First-principles data

compound & system & functional & remark & result \\
\hline
low-cristobalite SiO$_{2}$(101) carrying 4.9 single (Q³) SiOH groups per 100 Å² & reaction O-SiHMe2* + NH3 → O-SiMe2(NH2)* + H2 (co-reactant's ligand exchange; following O-H* + SiH2Me2 → O-SiHMe2* + H2; the grafted Si is bonded to one O of the surface), 1.63 nm² cell & transition-state theory on HSE06-D3(BJ)//r2SCAN+rVV10 with a CCSD(T) cluster correction & r2SCAN+rVV10 missed its lab check on barriers & log10 of the rate of crossing the barrier in s⁻¹ (from the gas at 1 Torr, per free site, 100 °C) -12.2; log10 of the rate of crossing the barrier in s⁻¹ (from the gas at 1 Torr, per free site, 200 °C) -9.6; log10 of the rate of crossing the barrier in s⁻¹ (from the gas at 1 Torr, per free site, 300 °C) -7.8; log10 of the rate of crossing the barrier in s⁻¹ (from the gas at 1 Torr, per free site, 400 °C) -6.6; log10 of the rate constant of crossing the barrier in s⁻¹ (from the adsorbed state, 100 °C) -10.0; log10 of the rate constant of crossing the barrier in s⁻¹ (from the adsorbed state, 200 °C) -5.7 \\
adsorbate-free Si(001)-(2×1) & reaction Si4H10(g) → Si2H5* + Si2H5* (dissociative adsorption; the two halves go to the two atoms of one dimer) at whichever two nearby dimer atoms give the lowest path (bare Si and bare Si), 2.36 nm² cell & transition-state theory on rev-vdW-DF2//r2SCAN+rVV10 & r2SCAN+rVV10 missed its lab check on barriers & log10 of the rate of crossing the barrier in s⁻¹ (from the gas at 1 Torr, per free site, 400 °C) 2.5; log10 of the rate of crossing the barrier in s⁻¹ (from the gas at 1 Torr, per free site, 600 °C) 1.7; log10 of the rate of crossing the barrier in s⁻¹ (from the gas at 1 Torr, per free site, 800 °C) 1.3; log10 of the rate of crossing the barrier in s⁻¹ (from the gas at 1 Torr, per free site, 1000 °C) 1.0; log10 of the rate constant of crossing the barrier in s⁻¹ (from the adsorbed state, 400 °C) 9.3; log10 of the rate constant of crossing the barrier in s⁻¹ (from the adsorbed state, 600 °C) 9.9 \\
otherwise H-covered AlN(0001) & reaction InCH3(g) + NH2* → NH(InH(CH3))* (insertion in a surface bond) at a surface Al atom, H on three top atoms in four, a neighbouring Al bears H, 1.00 nm² cell & transition-state theory on HSE06-D3(BJ)//r2SCAN+rVV10 & not checked against measurements; a higher saddle may lie on the way; a lower path may exist; the path was followed in a higher electronic state; the surface rearranged as it relaxed & log10 of the rate of crossing the barrier in s⁻¹ (from the gas at 1 Torr, per free site, 1100 °C) 1.0; log10 of the rate of crossing the barrier in s⁻¹ (from the gas at 1 Torr, per free site, 1350 °C) 1.3; log10 of the rate of crossing the barrier in s⁻¹ (from the gas at 1 Torr, per free site, 1600 °C) 1.6; log10 of the rate constant of crossing the barrier in s⁻¹ (from the adsorbed state, 1100 °C) 2.2; log10 of the rate constant of crossing the barrier in s⁻¹ (from the adsorbed state, 1350 °C) 3.9; log10 of the rate constant of crossing the barrier in s⁻¹ (from the adsorbed state, 1600 °C) 5.1 \\
clean Ge(001)-2×1 & reaction SiCl4(g) → SiCl3* + Cl* (dissociative adsorption; the two halves go to neighbouring atoms of two dimers in one row) at whichever two nearby dimer atoms give the lowest path (bare Ge and bare Ge), 2.56 nm² cell & transition-state theory on r2SCAN+rVV10 & this method missed its lab check on barriers; a lower path may exist & log10 of the rate of crossing the barrier in s⁻¹ (from the gas at 1 Torr, per free site, 300 °C) 1.1; log10 of the rate of crossing the barrier in s⁻¹ (from the gas at 1 Torr, per free site, 400 °C) 1.2; log10 of the rate of crossing the barrier in s⁻¹ (from the gas at 1 Torr, per free site, 500 °C) 1.3; log10 of the rate constant of crossing the barrier in s⁻¹ (from the adsorbed state, 300 °C) 8.5; log10 of the rate constant of crossing the barrier in s⁻¹ (from the adsorbed state, 400 °C) 9.0; log10 of the rate constant of crossing the barrier in s⁻¹ (from the adsorbed state, 500 °C) 9.4 \\